Calculated properties

Ag2MgGeO4 (space group I-4) | HSE06 hybrid DFT | theoretical band gap: 2.0 eV
TlCoFeF6 (space group P-1) | HSE06 hybrid DFT | theoretical band gap: 2.8 eV